| formula | space group | case | method | remark | surface energy σ [J m⁻²] |
|---|---|---|---|---|---|
| Nb2ScO6 (010) | P2_1/c, #14 | 7.1 Å thin film | r²SCAN | - | 1.0 |
| Pt4AuCu | P4/mmm | (110) surface, 3.9 Å film | r2SCAN+SOC | - | 1.9 |
| BeRbCl3 (010) | Cmc2_1, #36 | 13.7 Å thin film | HSE06 | - | 0.1 |
| AlPt2Y (11-20) | R-3m, #166 | 6.5 Å thin film | HSEsol | doubtful: it includes the strain energy of another functional's geometry | 1.6 |
| RbTlS | P3m1 | (11-20) surface, 6.4 Å film | HSE06 | - | 0.2 |
| Ba4AsSe2 (110) | Cmcm, #63 | 8.7 Å thin film | HSE12s | doubtful: it includes the strain energy of another functional's geometry | 0.4 |
| CuRhCa3 (001) | Pmmn, #59 | 12.9 Å thin film | PET-OMat-S (machine-learned potential) | - | 0.5 |
| GaMg2 (0001) | P6_3/mmc, #194 | 7.2 Å thin film | r²SCAN | - | 0.7 |
| AlV3Nb2 (10-10) | P6_3/mmc, #194 | 12.7 Å thin film | r2SCAN+rVV10 | - | 2.9 |
| MnAu2Sn6 | Immm | (001) surface, 21.4 Å film | optB86b-vdW | doubtful: it includes the strain energy of another functional's geometry | 0.6 |
| CoNiCu2 | P3m1 | (11-20) surface, 5.0 Å film | PBEsol | - | 2.3 |
| Fe7Co | I4/mmm | (100) surface, 9.9 Å film | MEAM (force field) | - | 2.3 |
| ScSrSb (100) | P4/nmm, #129 | 11.3 Å thin film | r²SCAN | - | 0.8 |
| NiHfGe2 (100) | P4/nmm, #129 | 3.8 Å thin film | SOGGA | doubtful: it includes the strain energy of another functional's geometry | 1.8 |
| RhCrAs (10-10) | P-62m, #189 | 16.6 Å thin film | r²SCAN | not the ground state | 1.5 |
| AgPtY2 (110) | P4/mmm, #123 | 7.4 Å thin film | PET-OMAD-S (machine-learned potential) | - | 1.0 |
| BaGeP2 (110) | I-42d, #122 | 5.1 Å thin film | HSE06 | - | 0.4 |
| VLiSi2O6 clinopyroxene (001) | C2/c, #15 | 9.9 Å thin film | r²SCAN | - | 1.4 |
| Pb6S5Te (110) | P2/m, #10 | 7.3 Å thin film | r²SCAN | - | 0.3 |
| GaAgSr2 (010) | Amm2, #38 | 4.5 Å thin film | PBEsol | - | 0.6 |
| CuPd2Hf (100) | Pmmn, #59 | 6.8 Å thin film | r²SCAN | - | 1.7 |
| NaO2Cl (100) | C2/c, #15 | 11.6 Å thin film | MACE-MPA-0 (machine-learned potential) | - | 0.3 |
| Al2GaPSb2 (100) | Imm2, #44 | 4.2 Å thin film | vdW-DF2 | doubtful: it includes the strain energy of another functional's geometry | 0.4 |
| Ca5SrS6 (010) | C2/m, #12 | 6.0 Å thin film | rev-vdW-DF2 | doubtful: it includes the strain energy of another functional's geometry | 1.2 |